DFT results

crystal & functional & remark & result \\
\hline
Fm-3m YN(100) on Fm-3m CaO(100) & r2SCAN+rVV10 & - & ideal work of separation (W$_{sep}$) 2.12 J m-2; minimum interfacial distance 2.43 Å; interface dipole Δ 1.10 eV \\
hexagonal Zn(0001) grown on cubic YP(100) & r2SCAN+rVV10 & - & ideal work of separation (W$_{sep}$) 0.968 J m-2; minimum interfacial distance 2.45 Å; work function difference (Zn minus YP) 0.309 eV \\
cubic ZrC(100) grown on cubic Li$_{3}$Sb(111) & r2SCAN+rVV10 & this method failed a lab check: work of separation & ideal work of separation (W$_{sep}$) 1.09 J m-2 \\
fcc Pt(111) grown on orthorhombic Al$_{4}$CO$_{4}$(110) & r2SCAN+rVV10 & this method failed a lab check: work of separation & ideal work of separation (W$_{sep}$) 1.07 J m-2 \\
orthorhombic YCuS$_{2}$(100) grown on cubic SrS(100) & r2SCAN+rVV10 & - & ideal work of separation (W$_{sep}$) 0.381 J m-2; minimum interfacial distance 2.82 Å; interface dipole Δ 1.19 eV \\
R-3m LiRhO2(10-14) on Fm-3m SrF2(110) & r2SCAN+rVV10 & - & ideal work of separation (W$_{sep}$) 0.961 J m-2; minimum interfacial distance 2.08 Å; interface dipole Δ 1.28 eV \\
Im-3m Li(110) on I4/mcm Ta2B(001), fit 3 & r2SCAN+rVV10 & - & ideal work of separation (W$_{sep}$) 2.35 J m-2; minimum interfacial distance 2.56 Å; work function difference (Li minus Ta$_{2}$B) -2.17 eV \\
tetragonal Rb$_{2}$HgO$_{2}$(110) grown on TiO$_{2}$(100) [P4$_{2}$/mnm], lattice match 2 & r2SCAN+rVV10 & - & ideal work of separation (W$_{sep}$) 0.317 J m-2; minimum interfacial distance 3.11 Å; interface dipole Δ -1.25 eV \\
orthorhombic Zn$_{2}$SnO$_{4}$(010) [spinel (110)] grown on cubic BaSnO$_{3}$(110) & r2SCAN+rVV10 & - & ideal work of separation (W$_{sep}$) 2.19 J m-2; minimum interfacial distance 2.00 Å; interface dipole Δ -0.508 eV \\
P21/m HfTe3(001) on R-3m CdCN2(01-12) & r2SCAN+rVV10 & this method failed a lab check: work of separation & ideal work of separation (W$_{sep}$) 0.367 J m-2 \\
tetragonal AgIn$_{5}$Se$_{8}$(001) grown on tetragonal CdSnP$_{2}$(100) & r2SCAN+rVV10 & - & ideal work of separation (W$_{sep}$) 0.352 J m-2; minimum interfacial distance 2.66 Å; interface dipole Δ 0.100 eV \\
cubic SrTiO$_{3}$(100) grown on cubic LaN(100) & r2SCAN+rVV10 & - & ideal work of separation (W$_{sep}$) 3.33 J m-2; minimum interfacial distance 2.04 Å; interface dipole Δ 2.25 eV \\
orthorhombic LaOS(110) grown on hexagonal LiO(10$\bar{1}$0) & r2SCAN+rVV10 & - & ideal work of separation (W$_{sep}$) 0.932 J m-2; minimum interfacial distance 1.87 Å; interface dipole Δ 1.10 eV \\
film of Cd(0001) on MgF$_{2}$(110) & r2SCAN+rVV10 & this method failed a lab check: a work of adhesion's change between two substrates & separation work 0.370 J m-2; adhesion energy W$_{ad}$ (capped at twice the metal's surface energy) 0.373 J m-2; wetting angle 101 degrees \\
rhombohedral TlErS$_{2}$(0001) grown on trigonal Ge$_{2}$As$_{2}$Te$_{5}$(0001) & r2SCAN+rVV10 & - & ideal work of separation (W$_{sep}$) 0.253 J m-2; minimum interfacial distance 3.55 Å; interface dipole Δ -0.265 eV \\
bcc Ra(100) grown on X$_{1}$-La$_{2}$SiO$_{5}$(100) & r2SCAN+rVV10 & this method failed a lab check: work of separation & ideal work of separation (W$_{sep}$) 0.845 J m-2 \\